Task: estimate the PET-OMat-S (machine-learned potential) result for the aluminum gold phosphide AlAu5P [P4/mmm, #123].
Answer: bulk modulus 114 GPa

Q: What does DFT-PBEsol give for intermetallic CrRh2Ni9 [P4/mmm, #123]?
A: The bulk modulus is 237 GPa.

Task: estimate the PET-MAD-S 1.6 (machine-learned potential) result for BaCaPCl [R3m, #160].
Answer: bulk modulus 33 GPa

Task: estimate the DFT-r2SCAN result for the barium yttrium silver telluride BaYAgTe3 [Cmcm, #63].
Answer: bulk modulus 38 GPa

Task: estimate the BEEF-vdW result for the magnesium silver phosphide MgAgP [P4/nmm, #129].
Answer: bulk modulus 75 GPa

Task: estimate the DFT-r2SCAN result for PtGeO [Pca21].
Answer: bulk modulus 164 GPa

Q: What does SevenNet-0 (machine-learned potential) give for LiAg2 [Fd-3m]?
A: The bulk modulus is 59 GPa.

Q: What does PET-OMat-S (machine-learned potential) give for the ruthenium germanide Ru5Ge [Cmmm, #65]?
A: The bulk modulus is 243 GPa.

Task: estimate the PET-OMAD-S+D3(BJ) (machine-learned potential) result for Ga2Al4P5As [Cm, #8].
Answer: bulk modulus 84 GPa

Q: What does MACE-MPA-0 (machine-learned potential) give for the tantalum tungsten boride Ta3WB4 [P-1, #2]?
A: The bulk modulus is 361 GPa.

Task: estimate the DFT-PBEsol result for IrNiCu3Al5 [P4mm].
Answer: bulk modulus 159 GPa

Task: estimate the rVV10 result for SiF4 [I-43m].
Answer: bulk modulus 10 GPa

Q: What does DFT-PBEsol give for the lead tin mercury telluride Pb3Sn2HgTe6 [C2/m, #12]?
A: The bulk modulus is 46 GPa.

Task: estimate the PET-OMat-S (machine-learned potential) result for the vanadium chromium germanide V6CrGe [P-3, #147].
Answer: bulk modulus 186 GPa

Q: What does rVV10 give for the silver iridium bromide Ag2IrBr6 [R-3, #148]?
A: The bulk modulus is 27 GPa.

Q: What does DFT-r2SCAN give for the zirconium mercury antimonide ZrHg2Sb [I-4m2, #119]?
A: The bulk modulus is 91 GPa.

Q: What does SevenNet-l3i5 (machine-learned potential) give for Cd3Cu3TeS3Se2 [Cm, #8]?
A: The bulk modulus is 54 GPa.

Q: What does rVV10 give for C6H5IN2 [P-1, #2]?
A: The bulk modulus is 9 GPa.

Task: estimate the PET-OMat-S (machine-learned potential) result for CdHgSSe [I-4m2, #119].
Answer: bulk modulus 47 GPa

Q: What does PET-OMat-S (machine-learned potential) give for W2Ir3Co3 [P-6m2]?
A: The bulk modulus is 298 GPa.

Q: What does DFT-r2SCAN give for intermetallic Cu7Ag [Fm-3m, #225] (same cell size and shape as Pd7Ag)?
A: The bulk modulus is 38 GPa.

Task: estimate the DFT-r2SCAN result for intermetallic Mg4La2PtCd [Amm2, #38].
Answer: bulk modulus 51 GPa

Task: estimate the PET-OMat-S (machine-learned potential) result for the copper yttrium sulfide CuYS2 [P-4m2, #115] (remark: doubtful: the cell is unstable against strain in DFT).
Answer: bulk modulus 59 GPa

Task: estimate the PET-OMat-S (machine-learned potential) result for intermetallic MnPt3 [P6_3/mmc, #194] (same cell size and shape as MnFe3).
Answer: bulk modulus 1133 GPa